Compound & Functional & Remark & Result \\
\hline
amorphous 45TiO2·55TeO2 & r²SCAN+rVV10 & a learned potential made the glass & mass per unit volume 4.894 g/cc; modulus of elasticity in tension 63.8 GPa; mean cationic coordination number ⟨CN⟩ 4.63; average bond length 1.931 Å; ΔE_form -2.08 eV/atom \\
amorphous 85.1HfO2-12.3BaO-2.6Ta2O5 (mol%) & r²SCAN with HSE06's shift & a learned potential made the glass & calculated optical band gap (Tauc) 5.30 eV; n at 633 nm 2.027 \\
amorphous Si0.62Al0.38O0.606N0.803 & r²SCAN with HSE06's shift & a learned potential made the glass & calculated optical band gap (Tauc) 4.99 eV; n at 633 nm 1.853 \\
amorphous 73Ta2O5-27La2O3 (mol%) & r²SCAN with HSE06's shift & a learned potential made the glass & calculated optical band gap (Tauc) 4.77 eV; n at 633 nm 2.039 \\
amorphous 34.2Nb2O5-29.5WO3-26.8TiO2-9.4SiO2 (mol%) & r²SCAN with HSE06's shift & a learned potential made the glass & calculated optical band gap (Tauc) 4.10 eV \\
amorphous Si91C9 (mass density 2.246 g cm⁻³) & r²SCAN+rVV10 & a learned potential made the glass & modulus of elasticity in tension 116 GPa; average bond length 2.307 Å; ΔE_form 0.294 eV/atom; p -3.7 GPa \\
amorphous Si60B26Al14 oxide & r²SCAN & a learned potential made the glass & dielectric constant κ (static) 4.04 \\
amorphous 31.6Al2O3-36.8HfO2-31.6SiO2 (mol%) & r²SCAN+rVV10 & a learned potential made the glass & mass per unit volume 4.808 g/cc; modulus of elasticity in tension 127 GPa; mean cationic coordination number ⟨CN⟩ 4.87; average bond length 1.874 Å; ΔE_form -3.27 eV/atom \\
amorphous 70.1HfO2-13Y2O3-16.9TiO2 (mol%) & r²SCAN with HSE06's shift & a learned potential made the glass & calculated optical band gap (Tauc) 4.42 eV; n at 633 nm 2.106 \\
amorphous Fe59Co30B11 & r²SCAN & a learned potential made the glass & mass per unit volume 7.812 g/cc; mean number of nearest neighbours 12.5; average bond length 2.507 Å; ΔE_form 0.0477 eV/atom \\
amorphous Hf90Al10 oxynitride with 16% N & r²SCAN & a learned potential made the glass & dielectric constant κ (static) 18.6 \\
amorphous 62.6SnO2·27.5ZnO·9.9In2O3 & r²SCAN with HSE06's shift & a learned potential made the glass & n at 633 nm 2.075 \\
amorphous Si51La31Y18 oxide & r²SCAN & a learned potential made the glass & energy of formation per atom -3.345 eV/atom \\
amorphous 29.9Al2O3-50.6SiO2-19.5HfO2 (mol%) & r²SCAN+rVV10 & a learned potential made the glass & mass per unit volume 3.744 g/cc; modulus of elasticity in tension 104 GPa; mean cationic coordination number ⟨CN⟩ 4.45; average bond length 1.794 Å; ΔE_form -3.16 eV/atom \\
amorphous SiO0.959N0.694 & r²SCAN+rVV10 & a learned potential made the glass & mass per unit volume 2.537 g/cc; modulus of elasticity in tension 125 GPa; mean cationic coordination number ⟨CN⟩ 3.98; average bond length 1.683 Å; ΔE_form -2.03 eV/atom \\
amorphous Ge5Se75Te20 & r²SCAN+rVV10 & a learned potential made the glass & mass per unit volume 4.585 g/cc; modulus of elasticity in tension 14.1 GPa; mean number of nearest neighbours 2.15; average bond length 2.463 Å; ΔE_form 0.0542 eV/atom \\